| Crystal | Symmetry | Functional | Result |
|---|---|---|---|
| ZrIn₂HgBr₆ | R3, #146 | r2SCAN+rVV10 | mean atomic volume 37.0 Å³/atom |
| La2Cu4AgSn3 | P-4m2 | r2SCAN | ΔEf -0.44 eV per atom |